{"formula": "(11-20) intermetallic LaHfAu2Ga2 surface", "sg": "P-6m2, #187", "case": "6.7 Å thick", "xc": "r2SCAN+SOC", "remark": "doubtful: it includes the strain energy of another functional's geometry", "surface formation energy [J m⁻²]": 1.5}
{"formula": "manganese iron silicide (MnFeSi)", "sg": "P-62m, #189", "case": "(10-10) surface plane, 5.5 Å thick", "xc": "GGA-PBEsol", "mean nearest-neighbour distance [Å]": 2.326, "film thickness (nucleus to nucleus) [Å]": 4.096, "min. internuclear distance [Å]": 2.259}
{"formula": "yttrium indium selenide (Y4InSe3)", "sg": "I4/mmm, #139", "case": "(1 0 0) surface plane, 5.8 Å thick", "xc": "PET-OMat-S (machine-learned potential)", "surface formation energy [J m⁻²]": 0.5}
{"formula": "zirconium palladium oxide (ZrPd2O6)", "sg": "P-31m, #162", "case": "(11-20) surface plane, 5.1 Å thick", "xc": "GGA-PBEsol", "electron affinity (EA) [eV]": 6.4}
{"formula": "Li4IrO5", "sg": "I4/m", "case": "F substituting for O (next to 1 Ir and 5 Li), 20% F", "xc": "r²SCAN", "remark": "doubtful: the average over energy may be far from the value at the Fermi level itself, and can even change the other way", "average DOS within approximately ±0.4 eV of the Fermi level [states/eV per atom]": 0.465}
{"formula": "yttrium gallium germanide (Y3Ga2Ge2)", "sg": "C2/m, #12", "xc": "HSE", "atomic volume [Å^3/atom]": 22}
{"formula": "(11-20) intermetallic Ag2AuIn surface", "sg": "P3m1, #156", "case": "6.0 Å thick", "xc": "WC", "remark": "doubtful: it includes the strain energy of another functional's geometry", "surface formation energy [J m⁻²]": 1.0}
{"formula": "(1 0 0) intermetallic Zn7Al surface", "sg": "I4/mmm, #139", "case": "9.7 Å thick", "xc": "HISS", "average DOS within approximately ±0.2 eV of the Fermi level [states/eV per atom]": 0.301}
{"formula": "intermetallic Hf4Mn2Fe5Co", "sg": "C2/m, #12", "xc": "r²SCAN", "remark": "doubtful", "atomic volume [Å^3/atom]": 15}
{"formula": "SrSnF6", "sg": "Fm-3m", "xc": "GGA-PBEsol", "Poisson's ratio (Hill)": 0.333}
{"formula": "MgCd4S3Se2", "sg": "P1", "case": "neutral Se vacancy (site 2 of 2), 30-atom cell, from the pure elements", "xc": "SOGGA", "remark": "doubtful: it includes the strain energy of another functional's geometry", "defect formation enthalpy ΔHf [eV]": 2.5}
{"formula": "(1 1 0) intermetallic Ti5Ru3 surface", "sg": "P4/mmm, #123", "case": "10.8 Å thick", "xc": "r²SCAN", "surface formation energy [J m⁻²]": 2.4}